Calculated properties

HISS predicts that a near-interface nitrogen vacancy in the hBN/monolayer WSe<sub>2</sub> heterostructure (5.1 Å into the h-BN from interface 1, at a site bonded to 3 B) (remark: one site in one model; shallow levels aren't counted; includes a wider rearrangement of the stack) has a charge state stable throughout the bandgap of single-layer WSe<sub>2</sub> of 1 e.